Computed values

| Crystal | Case | Theory | Remark | Result |
|---|---|---|---|---|
| amorphous In-Ga-Zn-O (In:Ga:Zn = 2:3:1) | O atom (bonded to 1 In and 3 Ga at 1.89 to 2.47 Å), quenched sample no. 3, free of defects | r2SCAN | such values missed their lab check; a learned potential made the glass | ¹⁷O quadrupolar coupling constant C_Q -2.39 MHz; quadrupolar asymmetry 0.46 |
| non-crystalline In-Zn oxide of metal composition In:Zn = 1:5 | O atom (bonded to 4 Zn; 3.42 Å from the defect) at interstitial H (charge -1; as a hydroxyl; nearest metals Zn at 2.2 Å, Zn at 2.3 Å, Zn at 2.4 Å, Zn at 2.4 Å and Zn at 2.5 Å) | HSE06 on r2SCAN geometries | such values missed their lab check; a learned potential made the glass; metals trap two of the electrons, and in HSE06 such forms are almost never as stable as charge +1; includes a lasting rearrangement of the glass | ¹⁷O quadrupolar coupling constant C_Q 2.26 MHz |
| amorphous In-Ga-Zn-O (In:Ga:Zn = 2:1:1) | O atom (bonded to 3 In and 1 Ga; 2.48 Å from the defect) at interstitial H (charge -1; as H on metal; nearest metals In at 1.8 Å, Ga at 1.9 Å, Ga at 2.7 Å, Ga at 3.2 Å and In at 3.2 Å) | r2SCAN | such values missed their lab check; a learned potential made the glass; the structure isn't a minimum in HSE06; usually not the lowest form at this charge; includes a lasting rearrangement of the glass | ¹⁷O quadrupolar coupling constant C_Q 3.47 MHz; quadrupolar asymmetry 0.58 |
| amorphous In-Ga-Zn oxide (In:Ga:Zn = 2:1:2) | O atom (bonded to 2 In and 1 Ga; to 2 In and 2 Ga without the defect; 2.58 Å from the defect) at an O vacancy with one H 3.2 Å away (charge -1; as H on metal; the missing O was bonded to 1 In, 1 Ga and 2 Zn; the metals nearest to the vacant site are Ga at 1.5 Å, In at 1.9 Å, Zn at 2.2 Å, In at 3.0 Å and In at 3.6 Å) | r2SCAN | such values missed their lab check; a learned potential made the glass; metals trap two of the electrons, and in HSE06 such forms are almost never as stable as charge +1 | ¹⁷O quadrupolar coupling constant C_Q 4.39 MHz; quadrupolar asymmetry 0.06 |